initially bare W(110), after adsorbing 7.1 Cl per nm², reaction Cl(g) → Cl(surface), 0.85 nm² cell by RPBE//r²SCAN+rVV10 (remark: r2SCAN+rVV10 missed its lab check) => average ΔE of reaction over the coverage range from zero to the present coverage -3.47 eV
initially bare Al(111), after adsorbing 14.5 F per nm², reaction 1/2 F2(g) → F(surface), 0.83 nm² cell by RPBE//r²SCAN+rVV10 (remark: r2SCAN+rVV10 missed its lab check; a rebuilt layer, which a real surface needn't reach) => average ΔE of reaction over the coverage range from zero to the present coverage -4.15 eV, avg. reaction energy, initial coverage 10.9 nm⁻², final coverage as stated -4.34 eV
initially clean Cu(110) after adsorption of 1.4 O atoms per nm², reaction O(g) → O(surface), in-plane supercell area: 0.72 nm2 by rev-vdW-DF2//r²SCAN+rVV10 (remark: r2SCAN+rVV10 missed its lab check) => average ΔE of reaction over the coverage range from zero to the present coverage -4.73 eV
I-covered NiAl(110) at a coverage of 8.7 I atoms/nm², starting from the clean surface, reaction I(g) → I(surface), in-plane supercell area: 0.92 nm2 by r²SCAN+rVV10 (remark: this method missed its lab check; a rebuilt layer, which a real surface needn't reach) => average ΔE of reaction over the coverage range from zero to the present coverage -2.44 eV
rearranged form of bare C54-TiSi2(001), after adsorbing 11.5 Cl per nm², reaction HCl(g) → Cl(surface) + 1/2 H2(g), in-plane supercell area: 1.57 nm2 by rev-vdW-DF2//r²SCAN+rVV10 (remark: not checked against measurements; a rebuilt layer, which a real surface needn't reach) => average ΔE of reaction over the coverage range from zero to the present coverage -1.21 eV
initially clean Mo(100) after adsorption of 5.1 F atoms per nm², reaction F(g) → F(surface), in-plane supercell area: 0.79 nm2 by RPBE//r²SCAN+rVV10 (remark: r2SCAN+rVV10 missed its lab check; r2SCAN+rVV10's magnetism here may be an artefact) => average ΔE of reaction over the coverage range from zero to the present coverage -4.98 eV
initially bare rutile SnO2(110), after replacing 1.6 O per nm² by 2 Cl each, reaction O(surface) + 2 HCl(g) → 2 Cl(surface) + H2O(g), 1.29 nm² cell by (RPA+rSE)@PBEsol//r²SCAN+rVV10 (remark: not checked against measurements; sensitive to the slab's thickness) => average ΔE of reaction over the coverage range from zero to the present coverage -1.92 eV
structurally rearranged OH-functionalized amorphous Al2O3 surface following OH-to-Br ligand exchange at 3.6 nm⁻², reaction OH(surface) + 1/2 Br2(g) → Br(surface) + 1/2 O2(g) + 1/2 H2(g), in-plane supercell area: 1.11 nm2 by RPBE//r²SCAN+rVV10 (remark: not checked against measurements; a rebuilt layer, which a real surface needn't reach; one patch of a glass that a learned potential made) => average ΔE of reaction over the coverage range from zero to the present coverage 1.76 eV
HBr/Ge(100) at a coverage of 3.1 HBr per nm², starting from the clean p(2×2) buckled-dimer surface, reaction HBr(g) → HBr(surface, split or whole), in-plane supercell area: 1.28 nm2 by r²SCAN+rVV10 (remark: this method missed its lab check on metals) => average ΔE of reaction over the coverage range from zero to the present coverage -2.19 eV, avg. reaction energy, initial coverage 1.6 nm⁻², final coverage as stated -2.22 eV
initially clean α-MoO3(010) slab in which 5.4 oxygen atoms per nm² have each been exchanged for 2 F, reaction O(surface) + F2(g) → 2 F(surface) + 1/2 O2(g), in-plane supercell area: 1.29 nm2 by rev-vdW-DF2//r²SCAN+rVV10 (remark: not checked against measurements; a rebuilt layer, which a real surface needn't reach; the slab may be too thin) => average ΔE of reaction over the coverage range from zero to the present coverage -3.35 eV
initially bare Si(100), with buckled dimers (p(2×2)), after adsorbing 0.8 HCl per nm², reaction HCl(g) → HCl(surface, split or whole), 1.18 nm² cell by HSE06//r²SCAN+rVV10 (remark: r2SCAN+rVV10 missed its lab check on metals) => average ΔE of reaction over the coverage range from zero to the present coverage -2.75 eV
siloxane-bridged α-quartz SiO2(0001) with 4.9 HF/nm² adsorbed on the bare surface, reaction HF(g) → HF(surface, split or whole), in-plane supercell area: 1.44 nm2 by r²SCAN+rVV10 (remark: not checked against measurements; a rebuilt layer, which a real surface needn't reach) => average ΔE of reaction over the coverage range from zero to the present coverage -1.41 eV, avg. reaction energy, initial coverage 3.5 nm⁻², final coverage as stated -1.67 eV
hydroxylated anatase TiO2 (001) slab, 4.7 terminal OH per nm², 4.7 OH per nm² replaced by Br, reaction OH(surface) + HBr(g) → Br(surface) + H2O(g), in-plane supercell area: 1.28 nm2 by HSE06//r²SCAN+rVV10 (remark: not checked against measurements) => average ΔE of reaction over the coverage range from zero to the present coverage 0.03 eV, avg. reaction energy, initial coverage 3.1 nm⁻², final coverage as stated 0.06 eV
wurtzite ZnO(0001) hydroxylated with 5.6 bridging OH per nm², after substitution of 1.8 OH per nm² by Cl, reaction OH(surface) + HCl(g) → Cl(surface) + H2O(g), in-plane supercell area: 1.08 nm2 by RPBE//r²SCAN+rVV10 (remark: not checked against measurements; a rebuilt layer, which a real surface needn't reach; the polar slab has an unscreened field) => average ΔE of reaction over the coverage range from zero to the present coverage -1.08 eV, avg. reaction energy, initial coverage 0.9 nm⁻², final coverage as stated -1.04 eV
AlN(10-10), with one NH2 on each top Al and one H on each top N, after adsorbing 8.6 HF per nm², reaction HF(g) → HF(surface, split or whole), 0.93 nm² cell by HSE06//r²SCAN+rVV10 (remark: not checked against measurements; a rebuilt layer, which a real surface needn't reach) => average ΔE of reaction over the coverage range from zero to the present coverage -1.62 eV, avg. reaction energy, initial coverage 6.5 nm⁻², final coverage as stated -1.96 eV
TiN(111), with a full layer of O in the places of the next N, after adsorbing 9.7 Cl per nm², reaction 1/2 Cl2(g) → Cl(surface), 0.93 nm² cell by RPBE//r²SCAN+rVV10 (remark: not checked against measurements; a rebuilt layer, which a real surface needn't reach) => average ΔE of reaction over the coverage range from zero to the present coverage -1.13 eV, avg. reaction energy, initial coverage 6.5 nm⁻², final coverage as stated -0.61 eV
Si3N4(10-10) (β phase, clean surface + 0.8 adsorbed HCl per nm²), reaction HCl(g) → HCl(surface, split or whole), in-plane supercell area: 1.32 nm2 by r²SCAN+rVV10 (remark: not checked against measurements; a rebuilt layer, which a real surface needn't reach) => average ΔE of reaction over the coverage range from zero to the present coverage -4.25 eV
initially clean monoclinic ZrO2(-111) with 5.3 O per nm² each replaced by 2 Br, reaction O(surface) + Br2(g) → 2 Br(surface) + 1/2 O2(g), in-plane supercell area: 1.33 nm2 by r²SCAN+rVV10 (remark: not checked against measurements; a rebuilt layer, which a real surface needn't reach) => average ΔE of reaction over the coverage range from zero to the present coverage 0.40 eV
initially clean Ag(111) after adsorption of 6.9 I atoms per nm², reaction HI(g) → I(surface) + 1/2 H2(g), in-plane supercell area: 0.86 nm2 by r²SCAN+rVV10 (remark: this method missed its lab check; a rebuilt layer, which a real surface needn't reach) => average ΔE of reaction over the coverage range from zero to the present coverage -1.36 eV
initially clean Ru(0001) after adsorption of 1.3 S atoms per nm², reaction 1/2 S2(g) → S(surface), in-plane supercell area: 0.76 nm2 by RPBE//r²SCAN+rVV10 (remark: r2SCAN+rVV10 missed its lab check) => average ΔE of reaction over the coverage range from zero to the present coverage -2.93 eV
4H-SiC(0001), with one H on each top Si atom, after adsorbing 12.2 O per nm², reaction O(g) → O(surface), in-plane supercell area: 0.98 nm2 by HSE06//r²SCAN+rVV10 (remark: r2SCAN+rVV10 missed its lab check on metals; a rebuilt layer, which a real surface needn't reach; on the hexagonally stacked one of this polytype's two terraces) => average ΔE of reaction over the coverage range from zero to the present coverage -6.99 eV
initially bare RuAl(110), after adsorbing 8.0 S per nm², reaction 1/2 S2(g) → S(surface), 1.00 nm² cell by r²SCAN+rVV10 (remark: this method missed its lab check; r2SCAN+rVV10's magnetism here may be an artefact) => average ΔE of reaction over the coverage range from zero to the present coverage -2.85 eV, avg. reaction energy, initial coverage 4.0 nm⁻², final coverage as stated -2.51 eV
initially bare bixbyite In2O3(111), after replacing 5.1 O per nm² by S, reaction O(surface) + H2S(g) → S(surface) + H2O(g), in-plane supercell area: 1.78 nm2 by HSE06//r²SCAN+rVV10 (remark: not checked against measurements) => average ΔE of reaction over the coverage range from zero to the present coverage -1.11 eV, avg. reaction energy, initial coverage 3.4 nm⁻², final coverage as stated -0.74 eV
initially bare amorphous InGaZnO4, after adsorbing 3.4 HBr per nm², reaction HBr(g) → HBr(surface, split or whole), 1.16 nm² cell by rev-vdW-DF2//r²SCAN+rVV10 (remark: not checked against measurements; a rebuilt layer, which a real surface needn't reach; one patch of a glass that a learned potential made) => average ΔE of reaction over the coverage range from zero to the present coverage -2.28 eV, avg. reaction energy, initial coverage 1.7 nm⁻², final coverage as stated -2.28 eV